[CHGNet 0.3.0 (machine-learned potential)] CdCuO2 (P4/mmm): lowest optical phonon frequency at Γ (imaginary shown as negative) = -245.6 cm⁻¹
[PBE+D3(BJ)] TaWSSe3 (P3m1), +1.5% biaxial strain in the (0001) plane: length of lattice vector a = 3.368 Å, lattice constant c = 12.49 Å, theoretical density = 8.572 g/cm^3, mean NN distance = 2.534 Å, smallest first-neighbour distance of tungsten = 2.446 Å, longest W–X distance (X = first-shell neighbor) = 2.563 Å